Simulation summary

r2SCAN with HSE06 band edges predicts that the O_{S} defect in La3CuO2S3 in No. 62 (4c position, (x, y, z) = (0.09, 0.25, 0.43), growth chemical potentials minimizing the defect's E_form) has a formation energy with Fermi level in mid gap of 0.90 eV.
r2SCAN with spin–orbit coupling gives MnNiPd3 in Cmcm a magnetic anisotropy constant of 0.43 MJ/m³ and a magnetic anisotropy energy of 0.094 meV per magnetic atom.
r2SCAN with spin–orbit coupling predicts that Fe4Pt5Al in No. 123 has a magnetic anisotropy constant of 3.21 MJ/m³, a magnetic anisotropy energy of 0.70 meV per magnetic atom, a magnetic anisotropy field of 6.7 T, a magnetic hardness parameter of 1.67 and a bound on the energy product of 287 kJ/m³.
r2SCAN with spin–orbit coupling gives Rb2GaWF6 in No. 225 an orbital moments (spins along [1 1 −1], W) of -0.228 μB, an orbital moments (spins along [1 1 −1], F) of 0.004 μB, an orbital moments (spins along [1 −1 0], W) of -0.227 μB and an orbital moments (spins along [1 −1 0], F) of 0.004 μB.